{"compound": "HfPt2S6", "space_group": "R-3", "method": "optB86b-vdW", "hole effective mass m_h* harmonically averaged over directions [m0]": 1.226}
{"compound": "tetragonal ordered Cs0.5RbK0.5S", "space_group": "P-4m2, no. 115", "method": "BLYP", "remark": "doubtful", "hole effective mass m_h* harmonically averaged over directions [m0]": 2.775}
{"compound": "Y3Sc2In2N7", "space_group": "I4/mmm", "method": "v2-sregTM", "hole effective mass m_h* harmonically averaged over directions [m0]": 0.401}
{"compound": "orthorhombic ordered ZnS0.25Se0.5Te0.25", "space_group": "Pmm2, no. 25", "method": "DFT-LDA", "hole effective mass m_h* harmonically averaged over directions [m0]": 0.211}
{"compound": "triclinic Ga2SnSi3O11", "space_group": "P1, no. 1", "method": "HSE06+D3(BJ)", "remark": "doubtful", "hole effective mass m_h* harmonically averaged over directions [m0]": 5.453}
{"compound": "Al6GaSb3As4", "space_group": "R3m", "method": "DFT (r2SCAN)", "hole effective mass m_h* harmonically averaged over directions [m0]": 0.268}
{"compound": "triclinic Bi2Sb4O8S", "space_group": "P-1, no. 2", "method": "optPBE-vdW", "hole effective mass m_h* harmonically averaged over directions [m0]": 1.191}
{"compound": "trigonal ordered Hf0.5Zr0.5S0.75Se1.25", "space_group": "P3m1, no. 156", "method": "rVV10", "hole effective mass m_h* harmonically averaged over directions [m0]": 0.266, "Voigt–Reuss–Hill shear modulus [GPa]": 23.41, "Young's modulus E in the Hill approximation [GPa]": 58.03, "elastic stiffness constant C11 [GPa]": 118.9, "elastic stiffness constant C12 [GPa]": 25.60}
{"compound": "orthorhombic CsRbAsBr5", "space_group": "Imm2, no. 44", "method": "BLYP", "hole effective mass m_h* harmonically averaged over directions [m0]": 3.240, "frequency of the highest optical mode at Γ in the computed cell [cm^-1]": 243.8, "mixing enthalpy with respect to I4mm Cs2AsBr5 and I4mm Rb2AsBr5 [meV/atom]": 2.079}
{"compound": "rhombohedral ordered Sr0.5Ca0.5O", "space_group": "R-3m, no. 166", "method": "DFT (PBEsol)", "hole effective mass m_h* harmonically averaged over directions [m0]": 0.820, "Voigt–Reuss–Hill shear modulus [GPa]": 66.67, "Young's modulus E in the Hill approximation [GPa]": 164.5, "elastic stiffness constant C11 [GPa]": 187.0, "elastic stiffness constant C12 [GPa]": 59.18}
{"compound": "tetragonal Ca2InO3Cl", "space_group": "P4/nmm, no. 129", "method": "vdW-DF-C09", "hole effective mass m_h* harmonically averaged over directions [m0]": 0.881}
{"compound": "tetragonal LuAgF4", "space_group": "P4/mmm, no. 123", "method": "TASK", "remark": "doubtful", "hole effective mass m_h* harmonically averaged over directions [m0]": 8.087}
{"compound": "cubic Ba2GaTaO6", "space_group": "Fm-3m, no. 225", "method": "TASK", "remark": "doubtful", "hole effective mass m_h* harmonically averaged over directions [m0]": 1.321}
{"compound": "CsKCd2AsP", "space_group": "C2/m", "method": "r2SCAN+D3(BJ)-ATM", "hole effective mass m_h* harmonically averaged over directions [m0]": 0.103, "mixing enthalpy with respect to P-3m1 CsKCd2P2 and P-3m1 CsKCd2As2 [meV/atom]": 1.307}
{"compound": "tetragonal Ga2AlP2As", "space_group": "I-4m2, no. 119", "method": "DFT (PBEsol)", "hole effective mass m_h* harmonically averaged over directions [m0]": 0.217, "Voigt–Reuss–Hill shear modulus [GPa]": 47.21, "Young's modulus E in the Hill approximation [GPa]": 118.5, "elastic stiffness constant C11 [GPa]": 153.6, "elastic stiffness constant C12 [GPa]": 30.36}
{"compound": "CaMgBiI", "space_group": "R-3m", "method": "rVV10", "hole effective mass m_h* harmonically averaged over directions [m0]": 0.288, "Voigt–Reuss–Hill shear modulus [GPa]": 12.94, "Young's modulus E in the Hill approximation [GPa]": 32.85, "elastic stiffness constant C11 [GPa]": 50.21, "elastic stiffness constant C12 [GPa]": 19.23}